formula & space group & case & theory & remark & result \\
\hline
As2 O11 Te3(010) surface & P$\bar{1}$ & outermost layer O, subsurface Te, a half layer of O and As & r²SCAN+rVV10 & - & filled surface states above valence top 0.27 eV; empty surface states below conduction bottom 0.53 eV; tensile surface stress averaged over directions 0.4 N/m \\
1T-zirconium disulphide & - & niobium replacing zirconium & HSE06 & - & transition level above valence band (+1/0) 1.02 eV; transition level below conduction band (+1/0) 0.70 eV; transition level above valence band (0/-1) 1.47 eV; transition level below conduction band (0/-1) 0.25 eV \\
TaVGaC & P6$_{3}$/mmc & chemically disordered alloy & r2SCAN & - & mixing energy 22.2 meV/atom; interaction parameter 0.177 eV per shared site; density 9.96 g/cm³; volume above Vegard's law 1.1 % \\
AgSnO(PO4) & C2/c & N on O's site, site 8f at 0.09 0.22 0.63, in equilibrium with the phases into which the crystal would decompose & r²SCAN with HSE06 band edges & - & formation energy with Fermi level at valence band top (charge 0) 4.10 eV; formation energy with Fermi level at valence band top (charge -1) 5.92 eV \\
Ga1 Gd1 Zn1(10$\bar{1}$0) surface & P6$_{3}$/mmc & outermost layer ZnGa, subsurface 2 Gd & r2SCAN & - & work function 4.7 eV \\
N5 Ti4(101) surface & I4/m & outermost layer N, subsurface Ti, N and Ti & r2SCAN & - & tensile surface stress averaged over directions -2.5 N/m \\
zinc-blende ZnS & F$\bar{4}$3m & silver replacing zinc & HSE06 & - & net spin moment (charge +1) 2 μB; net spin moment (charge 0) 1 μB; net spin moment (charge -1) 0 μB \\
SrMg2N2 & P-3m1 & (10-11) surface, ending in Mg over N & r2SCAN & - & computed gap at face 1.52 eV \\
chalcopyrite GaAs$_{0.5}$P$_{0.5}$ & - & - & r²SCAN with HSE06 band edges & - & p type limit above valence band -0.74 eV; n type limit below conduction band 0.03 eV \\
Cu1 O7 V2 Zn1(001) surface & C2 & outermost layer Cu, subsurface O, from the bulk band edges & HSE06 & - & electron affinity 4.7 eV \\
4H-stannic sulfide & P6$_{3}$mc & sulfur self-interstitial & r²SCAN+rVV10 with HSE06 band edges & further charges may be stable & emission width at 300 K (electron capture at charge +1) 0.38 eV \\
Sr$_{3}$V$_{1.5}$Mn$_{0.5}$O$_{7}$ & I4/mmm & chemically disordered alloy & r²SCAN+U & - & volume 13 Å³/atom \\